Calculated properties

Calculations on an O atom (bonded to 3 Ga and 1 Zn; 3.29 Å from the defect) at interstitial H (charge +1; as a hydroxyl; nearest metals Ga at 2.3 Å, Zn at 2.4 Å, Zn at 2.4 Å, Ga at 2.7 Å and Ga at 3.0 Å) in amorphous multicomponent oxide with In, Ga and Zn cations in a mole ratio of 1:4:1 with LAK on r²SCAN geometries (remark: such values missed their lab check; a learned potential made the glass) yield a ¹⁷O quadrupolar coupling constant C_Q of -2.45 MHz. Calculations on an O atom (bonded to 1 Ga and 3 Zn; 3.14 Å from the defect) at an O vacancy with one H 2.2 Å away (charge -1; as H on metal; the missing O was bonded to 1 Ga and 3 Zn; the metals nearest to the vacant site are Zn at 1.5 Å, Zn at 1.9 Å, Zn at 2.1 Å, Ga at 2.3 Å and Ga at 3.4 Å) in amorphous Ga-Zn oxide (Ga:Zn = 1:1) with HSE06 on r²SCAN geometries (remark: such values missed their lab check; a learned potential made the glass; the structure isn't a minimum in HSE06; metals trap two of the electrons; the sign means little, as η is near 1) yield a ¹⁷O quadrupolar coupling constant C_Q of -2.68 MHz. Calculations on an O atom (bonded to 1 Ga and 2 Zn; 3.91 Å from the defect) at interstitial H (charge +1; as a hydroxyl; nearest metals Ga at 2.3 Å, Ga at 2.6 Å, Ga at 2.7 Å, Ga at 3.1 Å and Ga at 3.3 Å) in amorphous Ga-Zn oxide (Ga:Zn = 2:1) with LAK on r²SCAN geometries (remark: such values missed their lab check; a learned potential made the glass; includes a lasting rearrangement of the glass) yield a ¹⁷O quadrupolar coupling constant C_Q of 3.59 MHz. With LAK on r²SCAN geometries, we obtain for an O atom (bonded to 2 In and 1 Ga; 3.67 Å from the defect) at interstitial H (charge -1; as a hydroxyl; nearest metals Ga at 2.4 Å, In at 2.7 Å, In at 2.8 Å, Ga at 3.0 Å and Ga at 3.1 Å) in amorphous ternary oxide containing indium and gallium in a mole ratio of 1 to 1 (remark: such values missed their lab check; a learned potential made the glass; it may ionize in a larger cell; metals trap two of the electrons, and in HSE06 such forms are almost never as stable as charge +1) a ¹⁷O quadrupolar coupling constant C_Q of 3.87 MHz. Calculations on an O atom (bonded to 3 In and 1 Zn; 2.89 Å from the defect) at interstitial H (charge +1; as a hydroxyl; nearest metals Zn at 2.5 Å, Zn at 2.5 Å, In at 2.7 Å, In at 2.7 Å and In at 2.8 Å) in amorphous ternary oxide containing indium and zinc in a mole ratio of 5 to 1 with HSE06 on r²SCAN geometries (remark: such values missed their lab check; a learned potential made the glass) yield a ¹⁷O quadrupolar coupling constant C_Q of -1.66 MHz. Calculations on an O atom (bonded to 1 In and 2 Ga at 1.81 to 2.28 Å) (the lower in coupling of 2 such) in amorphous ternary oxide containing indium and gallium in a mole ratio of 1 to 2 (quenched, defect-free, sample ID 8) with HSE06 on r²SCAN geometries (remark: such values missed their lab check; a learned potential made the glass) yield a ¹⁷O quadrupolar coupling constant C_Q of 4.95 MHz. With r2SCAN, we obtain for an O atom (bonded to 1 Ga and 2 Zn; 2.97 Å from the defect) at interstitial H (charge -1; as H on metal; nearest metals Zn at 1.7 Å, Ga at 1.9 Å, Zn at 2.1 Å, Ga at 2.4 Å and Zn at 2.9 Å) in amorphous multicomponent oxide with In, Ga and Zn cations in a mole ratio of 1:3:6 (remark: such values missed their lab check; a learned potential made the glass; usually not the lowest form at this charge) a ¹⁷O quadrupolar coupling constant C_Q of 4.30 MHz and a ηQ of 0.65. Calculations on an O atom (bonded to 1 In, 1 Ga and 1 Zn at 1.85 to 2.14 Å) in amorphous multicomponent oxide with In, Ga and Zn cations in a mole ratio of 5:1:6 (quenched, defect-free, sample ID 7) with r2SCAN (remark: such values missed their lab check; a learned potential made the glass) yield a ¹⁷O quadrupolar coupling constant C_Q of 4.41 MHz and a ηQ of 0.48. Calculations on an O atom (bonded to 2 Ga and 1 Zn at 1.84 to 2.00 Å) in amorphous multicomponent oxide with In, Ga and Zn cations in a mole ratio of 3:2:1 (quenched, defect-free, sample ID 8) with HSE06 on r²SCAN geometries (remark: such values missed their lab check; a learned potential made the glass) yield a ¹⁷O quadrupolar coupling constant C_Q of 5.95 MHz. With HSE06 on r²SCAN geometries, we obtain for an O atom (bonded to 2 Ga and 1 Zn at 1.81 to 1.97 Å) in amorphous multicomponent oxide with In, Ga and Zn cations in a mole ratio of 1:1:2 (quenched, defect-free, sample ID 8) (remark: such values missed their lab check; a learned potential made the glass) a ¹⁷O quadrupolar coupling constant C_Q of 5.02 MHz. Calculations on an O atom (bonded to 2 Ga and 1 Zn at 1.83 to 2.01 Å) in amorphous ternary oxide containing gallium and zinc in a mole ratio of 5 to 1 (quenched, defect-free, sample ID 7) with r2SCAN (remark: such values missed their lab check; a learned potential made the glass) yield a ¹⁷O quadrupolar coupling constant C_Q of 6.35 MHz and a ηQ of 0.20. With r2SCAN, we obtain for an O atom (bonded to 3 In and 1 Ga; 2.47 Å from the defect) at an O vacancy with one H 2.6 Å away (charge -1; as H on metal; the missing O was bonded to 2 In and 1 Ga; the metals nearest to the vacant site are In at 1.4 Å, In at 1.9 Å, Ga at 2.2 Å, In at 3.4 Å and In at 3.4 Å) in amorphous ternary oxide containing indium and gallium in a mole ratio of 2 to 1 (remark: such values missed their lab check; a learned potential made the glass; metals trap two of the electrons, and in HSE06 such forms are almost never as stable as charge +1; the sign means little, as η is near 1) a ¹⁷O quadrupolar coupling constant C_Q of 1.56 MHz and a ηQ of 0.98. Calculations on an O atom (bonded to 2 In, 1 Ga and 1 Zn at 1.89 to 2.36 Å) in amorphous In-Ga-Zn oxide (In:Ga:Zn = 4:1:1) (defect-free, quenched sample 6) with HSE06 on r²SCAN geometries (remark: such values missed their lab check; a learned potential made the glass) yield a ¹⁷O quadrupolar coupling constant C_Q of 2.64 MHz. Calculations on an O atom (bonded to 2 In and 2 Zn at 1.90 to 2.31 Å) in amorphous ternary oxide containing indium and zinc in a mole ratio of 1 to 2 (quenched, defect-free, sample ID 6) with r2SCAN (remark: such values missed their lab check; a learned potential made the glass) yield a ¹⁷O quadrupolar coupling constant C_Q of -2.13 MHz and a ηQ of 0.29. With HSE06 on r²SCAN geometries, we obtain for an O atom (bonded to 1 In and 2 Ga; 3.79 Å from the defect) at interstitial H (charge -1; as H on metal; nearest metals Ga at 1.5 Å, Ga at 2.5 Å, Ga at 2.7 Å, In at 2.9 Å and In at 3.2 Å) in amorphous multicomponent oxide with In, Ga and Zn cations in a mole ratio of 2:3:1 (remark: such values missed their lab check; a learned potential made the glass; usually not the lowest form at this charge) a ¹⁷O quadrupolar coupling constant C_Q of 6.56 MHz. With LAK on r²SCAN geometries, we obtain for an O atom (bonded to 2 Ga and 1 Zn; 2.92 Å from the defect) at interstitial H (charge -1; as H on metal; nearest metals Zn at 1.6 Å, Zn at 1.7 Å, Ga at 2.5 Å, Zn at 2.9 Å and Zn at 2.9 Å) in amorphous ternary oxide containing gallium and zinc in a mole ratio of 1 to 2 (remark: such values missed their lab check; a learned potential made the glass; usually not the lowest form at this charge; includes a lasting rearrangement of the glass) a ¹⁷O quadrupolar coupling constant C_Q of 4.98 MHz.